Computed values

Formula	System	Functional	Remark	Result
aqueous cleavage of the Si-O bond of Si(CH=CH2)(CH3)2-OSiH3 (a cluster model of a silylated oxide or low-k film) by HF2⁻	3 added explicit waters, c(etchant) = 1 mol/L, along the associative path	PBE0-D3(BJ)/SMD//B3LYP-D4	this method missed its lab check	Gibbs free energy barrier at 25 °C (largest rise from the reactants or any preceding minimum) 84.0 kJ/mol; log10 k (Eyring, per bond, k in s⁻¹, 25 °C, 1 M etchant) -1.9
HF$_{2}$⁻ attack on a Zr(OH)F$_{2}$-OZr(OH)$_{3}$ cluster representing ZrO$_{2}$ with Zr–O bond rupture in aqueous medium	alternative path (not the lowest found) with the incoming ligand adding to the metal first, 3 extra explicit waters, 1 M etchant	LC-ωPBE-D3(BJ)/SMD//B3LYP-D4	this method missed its lab check; the metal has fewer neighbors than in many solids, so may react far more easily than its film; the metal may hold too few waters; ωB97M-V's barriers on metals are below measured ones; forms with a further bridge, which can be much lower, were left out	Gibbs free energy barrier at 25 °C (largest rise from the reactants or any preceding minimum) 48.2 kJ/mol
the aqueous cleavage of the Ge-N bond of GeF3-NH2 (a cluster model of the oxidised surface of a nitride of Ge) by HF2⁻	3 further explicit waters, etchant at 1 mol/L, an alternative to the lowest path found, associative path	r²SCAN-D4/SMD//B3LYP-D4	this method missed its lab check; rough, as a constrained structure stands in for a saddle	Gibbs free energy barrier at 25 °C (largest rise from the reactants or any preceding minimum) 88.0 kJ/mol
Si–N bond cleavage in the silicon nitride cluster model Si(OH)$_{2}$F-NHSiH$_{3}$ by HF with H$_{3}$PO$_{4}$ in aqueous solution	3 extra explicit H2O, [preassociated etchant] = 1 M, associative mechanism	ωB97M-V/C-PCM//B3LYP-D4	this method missed its lab check; ωB97M-V's Si-N barriers are far below those from measured etch rates	Gibbs free energy barrier at 25 °C (largest rise from the reactants or any preceding minimum) 57.6 kJ/mol; log10 of the Eyring rate constant per bond (s⁻¹) at 25 °C and 1 M preassociated etchant 2.7
Sn–O bond cleavage in SnF$_{3}$-OSn(OH)$_{3}$ (a cluster model of SnO$_{2}$) by H$_{3}$PO$_{4}$ in aqueous solution	3 added explicit waters, c(etchant) = 1 mol/L, via initial addition of the new group to the metal	ωB97M-V/SMD//B3LYP-D4	this method missed its lab check; rough, as its top isn't a saddle; the metal has fewer neighbors than in many solids, so may react far more easily than its film; the metal may hold too few waters; ωB97M-V's barriers on metals are below measured ones; forms with a further bridge, which can be much lower, were left out	Gibbs free energy barrier at 25 °C (largest rise from the reactants or any preceding minimum) 72.4 kJ/mol; log10 k (Eyring, per bond, k in s⁻¹, 25 °C, 1 M etchant) 0.1
Ti–O bond cleavage in Ti(OH)F$_{2}$-OTi(OH)$_{3}$ (a cluster model of TiO$_{2}$) by H$_{3}$PO$_{4}$ in aqueous solution	alternative path (not the lowest found) with the incoming ligand adding to the metal first, 3 extra explicit waters, 1 M etchant	ωB97M-V/C-PCM//B3LYP-D4	this method missed its lab check; the metal has fewer neighbors than in many solids, so may react far more easily than its film; the metal may hold too few waters; ωB97M-V's barriers on metals are below measured ones; forms with a further bridge, which can be much lower, were left out	Gibbs free energy barrier at 25 °C (largest rise from the reactants or any preceding minimum) 68.0 kJ/mol
F⁻ attack on a Sn(OH)$_{3}$-OSn(OH)$_{3}$ cluster representing SnO$_{2}$ with Sn–O bond rupture in aqueous medium	3 added explicit waters, c(etchant) = 1 mol/L, via initial addition of the new group to the metal	LC-ωPBE-D3(BJ)/SMD//B3LYP-D4	this method missed its lab check; the metal has fewer neighbors than in many solids, so may react far more easily than its film; the metal may hold too few waters; ωB97M-V's barriers on metals are below measured ones; forms with a further bridge, which can be much lower, were left out	Gibbs free energy barrier at 25 °C (largest rise from the reactants or any preceding minimum) 47.4 kJ/mol; log10 k (Eyring, per bond, k in s⁻¹, 25 °C, 1 M etchant) 4.5
breaking of the silicon–silicon bond in SiH$_{3}$-SiH$_{3}$ (a molecular model of silicon) by the HF$_{2}$⁻ ion in water	explicit solvation by 6 extra waters, 1 molar etchant, direct channel, not via an adduct	r²SCAN-D4/SMD//B3LYP-D4	this method missed its lab check	Gibbs free energy barrier at 25 °C (largest rise from the reactants or any preceding minimum) 100.2 kJ/mol; log10 k (Eyring, per bond, k in s⁻¹, 25 °C, 1 M etchant) -4.8
the aqueous cleavage of the Si-N bond of Si(NH2)3-NH2 (a cluster model of silicon nitride) by water (helped by HF)	3 further explicit waters, etchant at 1 mol/L, associative path	LC-ωPBE-D3(BJ)/SMD//B3LYP-D4	this method missed its lab check; another of the molecules may react from a side branch more easily; ωB97M-V's Si-N barriers are far below those from measured etch rates	Gibbs free energy barrier at 25 °C (largest rise from the reactants or any preceding minimum) 46.5 kJ/mol; log10 k (Eyring, per bond, k in s⁻¹, 25 °C, 1 M etchant) 4.7
aqueous reaction SiF$_{3}$-CH$_{3}$ + H2O (Si–C cleavage, low-k organosilicate cluster model)	1 further explicit water, in pure water, an alternative to the lowest path found, associative path	ωB97M-V/SMD//B3LYP-D4	this method missed its lab check; a structure keeps a stray imaginary mode	Gibbs free energy barrier at 25 °C (largest rise from the reactants or any preceding minimum) 164.2 kJ/mol
Zr–O bond cleavage in Zr(OH)$_{3}$-OZr(OH)$_{3}$ (a cluster model of ZrO$_{2}$) by HF in aqueous solution	2 added explicit waters, c(etchant) = 1 mol/L, via initial addition of the new group to the metal	r²SCAN-D4/SMD//B3LYP-D4	this method missed its lab check; the metal has fewer neighbors than in many solids, so may react far more easily than its film; the metal may hold too few waters; ωB97M-V's barriers on metals are below measured ones; forms with a further bridge, which can be much lower, were left out	Gibbs free energy barrier at 25 °C (largest rise from the reactants or any preceding minimum) 49.4 kJ/mol; log10 k (Eyring, per bond, k in s⁻¹, 25 °C, 1 M etchant) 4.1
Si–Ge bond cleavage in SiH(GeH$_{3}$)(OH)-GeH$_{3}$ (SiGe cluster model) by OH⁻ and N(CH$_{3}$)$_{4}$⁺ in aqueous solution	3 extra explicit H2O, [preassociated etchant] = 1 M, associative mechanism	r²SCAN-D4/SMD//B3LYP-D4	this method missed its lab check; ωB97M-V's barriers for Ge and SiGe are far above those from measured etch rates	Gibbs free energy barrier at 25 °C (largest rise from the reactants or any preceding minimum) 57.4 kJ/mol; log10 of the Eyring rate constant per bond (s⁻¹) at 25 °C and 1 M preassociated etchant 2.7
H$_{3}$O⁺-assisted hydrolysis of SiF$_{3}$–OSiH$_{3}$ (a cluster mimicking SiO$_{2}$) at the Si–O bond in water	without additional explicit water molecules, etchant 1 mol L⁻¹, associative route	r²SCAN-D4/SMD//B3LYP-D4	this method missed its lab check; with so few waters the barrier may be far off	Gibbs free energy barrier at 25 °C (largest rise from the reactants or any preceding minimum) 111.0 kJ/mol; log10 k (Eyring, per bond, k in s⁻¹, 25 °C, 1 M etchant) -6.7
nucleophilic cleavage by F⁻ of the Si–N bond in the SiF$_{3}$-NHSiF$_{3}$ cluster model of Si3N4 in aqueous media	with 3 extra explicit water molecules and 1 M etchant, via an associative route other than the lowest route identified	ωB97M-V/SMD//B3LYP-D4	this method missed its lab check; ωB97M-V's Si-N barriers are far below those from measured etch rates	Gibbs free energy barrier at 25 °C (largest rise from the reactants or any preceding minimum) 57.0 kJ/mol
aqueous-phase HCl attack that cleaves the Ge–O bond of the Ge-silicate model cluster GeF$_{3}$-OSi(OH)$_{3}$	1 M pre-complexed etchant, +3 explicit H2O, associative route, alternative to the lowest route found	ωB97M-V/SMD//B3LYP-D4	this method missed its lab check; rough, as a constrained structure stands in for a saddle	Gibbs free energy barrier at 25 °C (largest rise from the reactants or any preceding minimum) 30.6 kJ/mol
F⁻ attack on a SiF$_{3}$-Ge(SiH$_{3}$)$_{3}$ cluster representing SiGe with Si–Ge bond rupture in aqueous medium	with 3 extra explicit water molecules and 1 M etchant, via an associative route other than the lowest route identified	r²SCAN-D4/SMD//B3LYP-D4	this method missed its lab check; rough, as a constrained structure stands in for a saddle; ωB97M-V's barriers for Ge and SiGe are far above those from measured etch rates	Gibbs free energy barrier at 25 °C (largest rise from the reactants or any preceding minimum) 26.6 kJ/mol